Simulation summary

## IGZO (space group No. 160), Co replacing Zn (CoZn), ordered configuration, charge state 0, spin S = 3/2, n_def = 1 × 10²⁰ cm⁻³
HSE06 (partly with r2SCAN force constants) + T-matrix and Boltzmann transport results
remark: the same calculation in r2SCAN missed its lab check; leaves out scattering by the defect's spin or reorientation; the real, disordered material conducts heat much less well
mean rate of pure mass-difference scattering of phonons by defects at 0.5 THz: 4.9e-05 ns⁻¹
mean rate of pure mass-difference scattering of phonons by defects at 1 THz: 0.00084 ns⁻¹
mean rate of pure mass-difference scattering of phonons by defects at 1.5 THz: 0.0050 ns⁻¹
mean rate of pure mass-difference scattering of phonons by defects at 2 THz: 0.019 ns⁻¹
mean rate of pure mass-difference scattering of phonons by defects at 3 THz: 0.22 ns⁻¹
mean rate of pure mass-difference scattering of phonons by defects at 4 THz: 1.2 ns⁻¹

## rutile tin(IV) oxide, Ag replacing Sn (AgSn), charge 0, spin 1/2, about C2h symmetry, nucleus: Ag with 6 O at 2.02 to 2.17 Å, part of the defect and with the most spin
PBEsol on HSE06 geometries results
remark: transition-metal guests' couplings missed their lab check; the orbital term is left out, and may be large
b(¹⁰⁷Ag) (A∥ = a + 2b): -22.6 MHz

## wurtzite GaN (space group P63mc), Be on Ga's site next to a vacancy of Ga, in its lowest form at each charge
HSE06 results
remark: the pair may not be bound; not checked against measurements
ΔE^f (q = -3, EF = Ev, hydrostatic, ΔV/V0 = -1.5%): -48 meV
ΔE^f (q = -3, EF = Ev, hydrostatic, ΔV/V0 = +1.5%): 24 meV
change in defect formation energy at -2% biaxial strain in the (001) plane for charge state -3, with the Fermi level at the VBM: -331 meV
change in defect formation energy at +2% biaxial strain in the (001) plane for charge state -3, with the Fermi level at the VBM: -298 meV
ΔE_form (-1% strain, uniaxial stress ∥ [100], q = -3, EF at VBM, most stable orientation): -171 meV
ΔE_form (+1% strain, uniaxial stress ∥ [100], q = -3, EF at VBM, most stable orientation): -92 meV

## Pbcn-phase HfO2 supercell with substitutional doping of 6.25 Al per 100 cations and 3.12 H per 100 anions, cell and ions relaxed to zero stress, single Hf30Al2O62H2 SQS cell
r2SCAN results
remark: not checked against measurements
shortest cell edge in the pseudocubic setting: 4.895 Å
bpc (apc ≤ bpc ≤ cpc): 5.187 Å
longest edge of the pseudocubic cell: 5.709 Å